{"compound": "Cu2PdGeO5", "space_group": "P-1", "method": "r2SCAN+U", "total magnetic moment per atom [Bohr magnetons per atom]": 0.00}
{"compound": "Hf2Te5", "space_group": "P-3m1", "method": "r2SCAN meta-GGA", "total magnetic moment per atom [Bohr magnetons per atom]": 0.00}
{"compound": "SrZrSi", "space_group": "I4/mmm", "method": "r2SCAN meta-GGA", "total magnetic moment per atom [Bohr magnetons per atom]": 0.00}
{"compound": "V-W-Cu compound VWCu2", "space_group": "P-3", "method": "r2SCAN meta-GGA", "remark": "the magnetic order is undecided", "total magnetic moment per atom [Bohr magnetons per atom]": 0.02}
{"compound": "BiCd2Cl7", "space_group": "P21", "method": "HSE06+D3", "total magnetic moment per atom [Bohr magnetons per atom]": 0.00}
{"compound": "TiGeNbTe4", "space_group": "P-1", "method": "r2SCAN+rVV10", "total magnetic moment per atom [Bohr magnetons per atom]": 0.00}
{"compound": "titanium sulfide Ti2S", "space_group": "Pnnm", "method": "r2SCAN meta-GGA", "total magnetic moment per atom [Bohr magnetons per atom]": 0.00}
{"compound": "zirconium tantalum nitride ZrTaN3", "space_group": "R-3", "method": "r2SCAN meta-GGA", "total magnetic moment per atom [Bohr magnetons per atom]": 0.00}
{"compound": "palladium boride PdB", "space_group": "P2/m", "method": "r2SCAN meta-GGA", "total magnetic moment per atom [Bohr magnetons per atom]": 0.00}
{"compound": "chromium nickel carbide CrNiC", "space_group": "P21/m", "method": "r2SCAN meta-GGA", "total magnetic moment per atom [Bohr magnetons per atom]": 0.00}
{"compound": "yttrium silver antimonide Y2Ag3Sb3", "space_group": "R3c", "method": "r2SCAN+rVV10", "total magnetic moment per atom [Bohr magnetons per atom]": 0.00}
{"compound": "tetrairon mononitride", "space_group": "Cmce", "method": "DFT (PBEsol)", "total magnetic moment per atom [Bohr magnetons per atom]": 1.55, "expt.": "Fe4N (Pm-3m): saturation moment per atom = 1.8 μB"}
{"compound": "CoB4O6F2", "space_group": "P-3", "method": "r2SCAN+U+rVV10", "remark": "the magnetic order is undecided", "total magnetic moment per atom [Bohr magnetons per atom]": 0.23}
{"compound": "Cu5TeS4", "space_group": "R-3m", "method": "r2SCAN+rVV10", "total magnetic moment per atom [Bohr magnetons per atom]": 0.00}
{"compound": "strontium tin antimonide SrSn2Sb2", "space_group": "R-3m", "method": "r2SCAN+rVV10", "total magnetic moment per atom [Bohr magnetons per atom]": 0.00}
{"compound": "Fe2MnVTa2Sb3", "space_group": "P3m1", "method": "r2SCAN meta-GGA", "remark": "the magnetic order is undecided", "total magnetic moment per atom [Bohr magnetons per atom]": 0.11}
{"compound": "Fe-Rh-Al compound FeRhAl2", "space_group": "P4/mmm", "method": "r2SCAN meta-GGA", "total magnetic moment per atom [Bohr magnetons per atom]": 0.00}
{"compound": "indium gallium nitride InGa3N4", "space_group": "Pmc21", "method": "r2SCAN meta-GGA", "total magnetic moment per atom [Bohr magnetons per atom]": 0.00}
{"compound": "PtCaOF2", "space_group": "Pmm2", "method": "r2SCAN meta-GGA", "total magnetic moment per atom [Bohr magnetons per atom]": 0.01}
{"compound": "iron(III) oxyfluoride", "space_group": "Pnma", "method": "r2SCAN+U", "total magnetic moment per atom [Bohr magnetons per atom]": 0.00}
{"compound": "LaZnSiSb", "space_group": "Imm2", "method": "r2SCAN+rVV10", "total magnetic moment per atom [Bohr magnetons per atom]": 0.00}
{"compound": "copper platinum scandium oxide CuPt2ScO6", "space_group": "P-1", "method": "r2SCAN meta-GGA", "remark": "the magnetic order is undecided", "total magnetic moment per atom [Bohr magnetons per atom]": 0.00}
{"compound": "molybdenum selenide MoSe4", "space_group": "P-1", "method": "r2SCAN+rVV10", "total magnetic moment per atom [Bohr magnetons per atom]": 0.00}
{"compound": "NiIn4C2", "space_group": "P-3", "method": "r2SCAN meta-GGA", "total magnetic moment per atom [Bohr magnetons per atom]": 0.00}